Simulation summary

1. Ga2 Ni1 Sc1 (Cmcm, No. 63): r²SCAN spin polarisation of the current, negative for the minority spin 0.00 %, lowest plasma frequency of any direction 3.35 eV, highest plasma frequency of any direction 4.91 eV, resistivity times mean free path 15.7 10⁻¹⁶ Ω m², resistivity times mean free path, along the best axis 11.1 10⁻¹⁶ Ω m², resistivity times mean free path, along the worst axis 21.3 10⁻¹⁶ Ω m²
2. Co1 Ge4 Tc1(101) surface (I4/mcm, No. 140), without spin polarization: r²SCAN (remark: perhaps lowered by a distortion) surface energy 0.85 J/m2
3. Hf6In2N (Fm-3m): r²SCAN net magnetic moment 0.00 μB/atom
4. chalcopyrite-type CuPN2: AMSET without the carriers' screening of phonons (r²SCAN's bands fitted to HSE06's, with spin-orbit coupling) share of polar phonons in the pure crystal's scattering of holes at 900 K 95 %, ratio of the best axis's peak power factor with holes at 900 K by AMSET to the worst axis's at that doping 1.6, peak power factor with holes at 900 K by AMSET along the best axis 8.5 μW/(cm K²), conductivity with 10¹⁹ holes per cm³ at 900 K by AMSET 1 S/cm, mobility with 10¹⁹ holes per cm³ at 900 K by AMSET 1 cm²/(V s)
5. Cu4 Mg1 Sc3 (R-3m, No. 166): r²SCAN spin polarisation of the current, negative for the minority spin 0.00 %, lowest plasma frequency of any direction 4.17 eV, highest plasma frequency of any direction 4.46 eV, resistivity times mean free path 13.5 10⁻¹⁶ Ω m², resistivity times mean free path, along the best axis 12.6 10⁻¹⁶ Ω m², resistivity times mean free path, along the worst axis 15.5 10⁻¹⁶ Ω m²
6. dolomite (CaMg(CO3)2): HSE computed least direct gap 7.69 eV
7. tau-boride Nb2Co21B6: revTPSS net magnetic moment 0.68 μB/atom
8. Ca1 Co2 O4 (I41/a, No. 88): r²SCAN+U+rVV10 largest atomic moment 1.78 μB, magnetisation 0.00 T, lead of parallel spins over the best other order -31 meV per magnetic atom
9. Ir2 Mn1 (Cm, No. 8): GGA-PBEsol largest spin polarisation along any direction of a current that phonons alone scatter 0.00 %, size of the mean spin polarisation of a current that phonons alone scatter 0.00 %, phonon-limited resistivity at 300 K along the best direction 36.23 μΩ cm
10. Ag2 Mn1 S4 Si1 (I-4, No. 82): HSE06, on the structure from r²SCAN electronic permittivity 5.36
11. In2 P4 Sn1 Zn1 (I-42m, No. 121): DD-r²SCANH with spin-orbit coupling computed band gap 1.52 eV
12. YMoC2 (Pnma), (001) surface: r²SCAN work function 4.43 eV
13. Cl1 Mo1 O5 P1 Rb1 (P4/nmm, No. 129): r²SCAN+U volume 17.6 Å³/atom
14. NaAgV2O4F4 (P2/c): Boltzmann equation in r²SCAN share of the lattice thermal conductivity that is tunnelling between modes at 300 K by the Boltzmann equation in r2SCAN 26.00 %, ratio of the best direction's lattice thermal conductivity to the worst's at 300 K by the Boltzmann equation in r2SCAN 2.53, lattice thermal conductivity in its worst direction at 300 K by the Boltzmann equation in r2SCAN 0.98 W/(m K), mean width of the phonons, as a share of their frequency, at 300 K by the Boltzmann equation in r2SCAN 4.20 %, mean lattice thermal conductivity in r2SCAN at 300 K 1.5 W/(m K)
15. Bi1 Tb5 Te5(101) surface (C2/m, No. 12): r²SCAN+rVV10 surface energy 0.59 J/m2
16. Ge1 Hf2 O8 Zr1 (I-42m, No. 121): PBE0 net magnetic moment 0.00 μB/atom
17. Ag1 Er1 Te2 (P3m1, No. 156), temperature: 300: r²SCAN+rVV10 lattice thermal conductivity in its best direction at 300 K by the Boltzmann equation in r2SCAN 0.96 W/(m K), mean lattice thermal conductivity with one isotope of each element at 300 K by the Boltzmann equation in r2SCAN 0.85 W/(m K), share of the heat-carrying phonons' scattering that is by four-phonon collisions at 300 K by the Boltzmann equation in r2SCAN 28.0 %, free path beyond which half of the heat is carried at 300 K by the Boltzmann equation in r2SCAN 30.7 nm, lattice thermal conductivity along a at 300 K by the Boltzmann equation in r2SCAN 0.96 W/(m K), lattice thermal conductivity along b at 300 K by the Boltzmann equation in r2SCAN 0.96 W/(m K)
18. epsilon-VO(PO4) (Cc, No. 9): HSE computed band gap 3.30 eV
19. Ga2 O4 Sr1 (P21/m, No. 11), temperature: 300: Boltzmann equation in the hybrid HSE06 mean lattice thermal conductivity at 300 K by the Boltzmann equation in HSE06 8.18 W/(m K), lattice thermal conductivity in its worst direction at 300 K by the Boltzmann equation in HSE06 6.17 W/(m K), ratio of the best direction's lattice thermal conductivity to the worst's at 300 K by the Boltzmann equation in HSE06 1.65, mean width of the phonons, as a share of their frequency, at 300 K by the Boltzmann equation in HSE06 2.37 %, share of the lattice thermal conductivity that is tunnelling between modes at 300 K by the Boltzmann equation in HSE06 5.55 %
20. Li1 Mn1 O4 Ti1 (C2/c, No. 15): r²SCAN+U with independent particles and r²SCAN+U's gap, where absorption reaches 1 per μm (remark: by direct transitions alone, 0.23 eV above the indirect gap) photon energy at which absorption reaches 1 per μm 1.88 eV
21. Cs1 S8 Sb5 (Cm, No. 8): r²SCAN+rVV10 density 4.32 g/cm³, energy above competing phases 49 meV/atom, cohesive energy 3.26 eV/atom
22. ordered Mg0.5Hg0.5Se (Pmn21, No. 31), temperature: 600, bands: hse06, carriers: electrons, doping: 19: r²SCAN's bands fitted to HSE06's (with spin-orbit coupling) band gap of the bands used, in HSE06 with spin-orbit coupling 1.31 eV
23. Ge3 Hf5 N1 (P63/mcm, No. 193): r²SCAN net magnetic moment 0.00 μB/atom
24. Al3 N1 Zr3 (Fd-3m, No. 227): Boltzmann equation in the hybrid HSE06 share of the lattice thermal conductivity that is tunnelling between modes at 300 K by the Boltzmann equation in HSE06 3.31 %, mean width of the phonons, as a share of their frequency, at 300 K by the Boltzmann equation in HSE06 0.50 %
25. Be1 Ge2 N4 Zn1 (Pc, No. 7): G₀W₀@r²SCAN (with r²SCAN's spin-orbit coupling added) computed least direct gap by G0W0 with spin-orbit coupling 4.31 eV, computed excess of the least direct gap over the band gap by G0W0 with spin-orbit coupling 0.00 eV
26. Ag1 K1 Sn3(102) surface (I4mm, No. 107): r²SCAN surface energy 0.45 J/m2
27. monoclinic Gd2MoO6: r²SCAN (remark: without LO-TO splitting) highest zone-center phonon frequency 867 cm-1
28. F8 K2 Ni3 (C2/m, No. 12): r²SCAN+U volume 14.8 Å³/atom
29. Hf2ZnN (P63/mmc), (10-11) surface: r²SCAN surface energy 1.76 J/m2
30. Co4 Ga3 Ge1 (Im-3m, No. 229), double counting: fixed, bands: r2scan, kelvin: 600: r²SCAN+DMFT at 600 K with a fixed double counting, paramagnetic, with an assumed rate for phonons (remark: with mostly assumed scattering) resistivity at 600 K by DMFT 47.3 μΩ cm
31. As2 Cu2 Mn1 O8 (P-1, No. 2): r²SCAN+U net magnetic moment 0.00 μB/atom
32. EuB2O4 (Pbcn): r²SCAN formation energy -2.87 eV/atom